Computed values

A Cr atom (in C4CrO4; bonded to 4 C, and to 3 Ru of the surface) of reacted Cr(CO)6 (split into C4CrO4 (on Ru) and 2 × CO (on Ru)) on clean Ru(0001) (θ = 0.99 nm⁻²) was studied in r2SCAN ΔSCF on r2SCAN+rVV10 geometries (remark: its lab check passed, but had no case like this; its calibration, in a metal, may not carry over; other products may be lower; less sure for a transition metal in a compound), where its Cr 2p3/2 core-electron binding energy (CEBE) from E$_F$ on a scale anchored to one measured line equals 573.67 eV.
fluorine incorporated in place of oxygen in an amorphous In-Zn-O network (In-to-Zn ratio of 5 to 1) (Fermi level at the conduction band edge, reference states ½F$_2$ and ½O$_2$, oxygen site with original nearest neighbors Zn (1.90 Å) and In (2.09, 2.22 Å)) was studied in HISS (remark: a learned potential made the glass; not checked against measurements; one site in one model), where its E^f (q = +1) equals -1.70 eV.
Within r2SCAN, the N$_{\mathrm{O}}$–V$_{\mathrm{O}}$ complex in monoclinic InGaZnO$_4$ (space group No. 10) (Ga and Zn ordered in rows, charge +1, Cs symmetry, atom: the defect's N, with 2 Ga and 2 Zn as neighbours) is found to have a maximum eigenvalue of the atom's 3×3 on-site Hessian block (all other atoms frozen) of 29.9 eV/Å², a self-force constant along the middle principal axis with the rest of the lattice frozen of 13.8 eV/Å² and a minimum principal value of the onsite force-constant tensor Φ$_{ii}$ (all other atoms clamped) of 13.4 eV/Å².
The band of the Si-O stretch of OH bonded to Si (mixed with the motion of the slab's own bonds; the higher in wavenumber of 2 such; one mode per cell) at the reacting site before the step O-H* + O-HfCl3* → (O)2HfCl2* + HCl (earlier: HfCl4 binds at O-H and loses Cl as HCl) on a-SiO$_2$ (4.1 OH/nm²) (computational cell 1.5 nm² in area) was studied in PBEsol (remark: one small patch, and a learned potential made the glass), where its average length of the stretching bonds equals 1.598 Å.
MoO$_2$Br$_2$(g) + 5 SiH$_2$Cl$_2$(g) → MoSi$_2$(s) + SiBr$_2$(g) + 2 SiO(g) + 10 HCl(g) was studied in optB88-vdW//rev-vdW-DF2 (remark: this method missed its lab check, putting depositions too far uphill), where its electronic reaction energy ΔE$_r$ equals 10.01 eV, its Δ$_r$G at 200 °C, p$_i$ = 1 bar for every gas equals 5.44 eV, its Δ$_r$G at 300 °C, p$_i$ = 1 bar for every gas equals 4.54 eV and its Δ$_r$G at 400 °C, p$_i$ = 1 bar for every gas equals 3.65 eV.
Within r2SCAN+rVV10 on r2SCAN geometries, the recoil ejection of H from the surface of rearranged amorphous Si$_3$N$_4$ with F and NH (outermost H atom with 1 H-N bond to the surface, recoil along the outward surface normal, 1.16 nm² cell, 0 K) (remark: not checked against measurements; a learned potential made the glass) is found to have a rigid dissociation energy for loss of neutral H (no atoms relaxed) of 5.08 eV.
V_O in TiN(001)/a-ZrO$_2$/TiN(001) with 5.2×10¹⁴ cm⁻² extra O (in the a-ZrO$_2$ dielectric, 3.9 Å from the terminating plane of the electrode at interface 2, first shell of 3 Zr, density per area 8.6×10¹³ cm⁻²) was studied in LAK (remark: one site in one model; the defect moves or rebonds away from this site; includes another atom's leaving its site), where its number of electrons donated to the metal gate by the defect, Bader partitioning equals 0.71.
the third intermediate in the aqueous cleavage of the Si-N bond of Si(NH2)(OH)2-NHSiH3 (a cluster model of silicon nitride) by HF (3 further explicit waters, etchant at 1 mol/L, associative path; at this point: adduct) was studied in ωB97M-V/SMD//B3LYP-D4, where its Si-N Wiberg bond order (bond to the leaving group) equals 0.39, its q$_{IAO}$(central Si) equals 1.86 e, its charge of the departing N atom in the intrinsic atomic orbital basis equals -0.93 e and its Wiberg bond order (WBO) of the new silicon–fluorine bond equals 0.56.
ion-pair production in the gas phase (e + SiF$_2$Br$_2$ → SiFBr$_2$⁺ + F⁻ + e) was studied in PBE0-D3(BJ)//ωB97X-D3(BJ) (remark: not checked against measurements), where its thermodynamic threshold (T = 0 K) equals 11.13 eV.
Zn solute at the Cu Σ5(310)[001] STGB (fcc) (GB solute coverage = 1.24 atoms nm⁻²) was studied in RPBE (remark: the same calculation in r2SCAN missed its lab check), where its min. E$_{seg}$, E(most stable segregation site) − E(most stable site in bulk Cu) equals -0.17 eV.
A Ti$_{\mathrm{Zr}}$ center in monoclinic ZrO$_2$ (space group No. 14) (charge -2, spin 1, about C1 symmetry, nucleus: O with 3 Zr at 2.12 to 2.18 Å and 1 Ti at 2.35 Å, 2.35 Å from the atom with the most spin) was studied in r2SCAN on HSE06 geometries, where its ¹⁷O quadrupolar coupling constant C$_Q$ equals 0.57 MHz and its atomic spin population (Voronoi partitioning) equals 0.031 electrons.
An F atom (bonded to H, and to Mo of the surface; donating an H bond to O) of intact adsorbed HF on Mo(110)-(2×1)-O (θ = 1/2, 3-fold hollow sites) (θ = 0.89 nm⁻²) was studied in r2SCAN on r2SCAN+rVV10 geometries (remark: at best metastable, as a reacted form is lower), where its Bader charge on F in the ground state equals -0.80 e, its Bader charge of F with the core hole (hole charge included) equals -0.07 e and its adsorbate Bader electron gain in the core-hole state (overstates charge transfer) equals 0.26.
Within r2SCAN-D4//ωB97X-D3(BJ), the gas-phase dissociative electron attachment e⁻ + GaPhCl2 → GaCl2 + Ph⁻ (remark: not checked against measurements) is found to have a thermodynamic threshold (T = 0 K) of 2.55 eV.
a Ge vacancy near the interface of pseudomorphic Si$_{0.75}$Ge$_{0.25}$ on Si(001) (3.4 Å into Si$_{0.75}$Ge$_{0.25}$ from interface no. 1, site having 2 Ge and 2 Si atoms as bonding partners) was studied in HSE06 (remark: one site in one model; one charge is only metastable; includes a wider rearrangement of the stack; this method missed its lab check), where its energy of the +2/0 transition level relative to the valence-band edge of Si$_{0.75}$Ge$_{0.25}$ equals -0.21 eV, its trap level (+2/0) below E$_C$ of Si$_{0.75}$Ge$_{0.25}$ equals 1.13 eV, its E(+2/0) − E$_V$, with E$_V$ of Si equals 0.05 eV, its E$_C$ − E$_t$ (+2/0, Si) equals 1.08 eV, its energy of the +1/0 transition level relative to the valence-band edge of Si$_{0.75}$Ge$_{0.25}$ equals -0.29 eV and its trap level (+1/0) below E$_C$ of Si$_{0.75}$Ge$_{0.25}$ equals 1.20 eV.
Within rev-vdW-DF2, the reaction ring-C6* → chain-C6* on Si-terminated MnP-type RhSi(011) (axes b < a < c) (chain-C6: a chain of bare carbon atoms, ring-C6: a ring of bare carbon atoms) is found to have a C–C separation in the transition state of the bond undergoing scission of 2.03 Å, a magnitude of the TS imaginary frequency with the slab atoms held fixed of 416 cm⁻¹, a q$_{ads}$(TS), net Bader charge of -2.46 e and a ZPE correction to E$_a$,fwd of -0.06 eV.
a 4-atom Ni cluster on TiN(111), with a full layer of NH in the places of the next N (lowest form found, unreacted with the surface) was studied in RPBE (remark: the same calculation in r2SCAN+rVV10 missed its lab check; rests on an intact structure that is metastable against reacting with the surface; an idealized termination), where its energy cost of dividing into two surface-bound clusters with 2 and 2 atoms equals 2.44 eV.
Within RPBE-D3//r2SCAN+rVV10, ClF$_3$ on the Si$_{0.5}$Ge$_{0.5}$(100) surface bearing OH on Si and H on Ge of every dimer in the alternate-side configuration (molecular adsorption, coverage 0.82 nm⁻²) (remark: not checked against measurements; one random arrangement of the alloy; at best metastable, as a reacted form is lower in r2SCAN+rVV10) is found to have a binding energy to the surface (negative if bound) of -0.85 eV.
Within optB86b-vdW, a bilayer of MoSSe (Se-Mo-S from the bottom) on MoSe2 in AbA AbA stacking (bottom-up stacking notation, uppercase anions, strained into a commensurate 1×1 cell) (remark: not checked against measurements; sensitive to the choice of valence shells) is found to have a total energy referenced to the AbA BcB-stacked structure of 69.68 meV per unit cell and a d$_{int}$ (distance between the layers' facing atomic planes) of 3.798 Å.
Within r2SCAN, an In atom (bonded to 6 O; 2.64 Å from the defect) at interstitial H (charge +1; as a hydroxyl; nearest metals Zn at 2.3 Å, In at 2.5 Å, Zn at 2.6 Å, In at 2.6 Å and In at 2.8 Å) in amorphous InGaZnO_x (In/Ga/Zn molar ratio 2/2/1) (remark: not checked against measurements; a learned potential made the glass; without the cell's charged background, about 0.2 eV higher per unit of positive charge; with the core hole its sign may differ) is found to have an In 1s BE shift (initial state only) vs. mean In BE of the defect-free film of -0.14 eV and an initial-state contribution to the In 1s binding energy shift, referenced to the same atom with no defect present of 0.15 eV.
the gas-phase dissociative ionization e⁻ + SiMe2(OMe)2 → SiMe2(OMe)⁺ + OCH3 + 2 e⁻ was studied in B2GP-PLYP-D3(BJ)//ωB97X-D3(BJ) (remark: not checked against measurements), where its thermodynamic threshold (T = 0 K) equals 11.09 eV.
The reaction HfCp(NMe2)3 → Hf(C5H5)(NMe2)2* + NMe2* (HfCp(NMe2)3 = (cyclopentadienyl)tris(dimethylamido)hafnium) on amorphous Ta$_2$O$_5$ surface with an OH density of 4.7 nm⁻² (1.27 nm² of surface per supercell) was studied in r2SCAN+rVV10 (remark: one patch of a glass that a learned potential made; the slab has a lower form), where its d$_{TS}$(Hf–O) of the bond formed in the reaction equals 2.10 Å, its d$_{TS}$(N–Ta) of the bond formed in the reaction equals 2.02 Å, its d$_{TS}$(Hf–N) of the bond cleaved in the reaction equals 3.03 Å and its lower bound for the imaginary normal-mode frequency of the first-order saddle point equals 55 cm⁻¹.
A Ta$_{\mathrm{i}}$ center in monoclinic ordered Ga$_{0.125}$Al$_{0.875}$N (space group No. 8) (chemically ordered alloy, elemental reservoirs (Δμ$_i$ = 0 for all species)) was studied in HSE06 (remark: a lower state may be missing; the guest may have taken a host atom's site; a hybrid suits this metal reservoir poorly; not checked against measurements), where its E$_f$(q = +4, E$_F$ = E$_{VBM}$) equals -0.21 eV.
Within transition-state theory on rev-vdW-DF2//r2SCAN+rVV10, the reaction SiMe2(nBu)(NMe2) → SiMe2(nBu)* + NMe2* (SiMe2(nBu)(NMe2) = butyl(dimethylamino)dimethylsilane) on amorphous HfO$_2$ surface with an OH density of 6.7 nm⁻² (lateral cell area 1.19 nm², under 10 Pa of gas) (remark: this method missed its lab check on sticking probabilities; a lower path may exist; crowded by its periodic images; one patch of a glass that a learned potential made; with estimated vibrations) is found to have a lg(k/s⁻¹) for the reaction starting from the adsorbed state, 250 °C of -4.5.
The reaction Zr* + 4 F* + 2 Al(CH3)3(g) → Zr vacancy + ZrF2(CH3)2(g) + 2 AlF(CH3)2(g) at a top Zr atom (originally bonded to 6 F) on amorphous-phase ZrF$_4$ (periodic surface cell, 1.39 nm² in area) was studied in r2SCAN+rVV10 (remark: this method missed its lab check on which materials etch; one site of one small amorphous model), where its ΔE$_{overall}$ per atom removed equals 3.50 eV.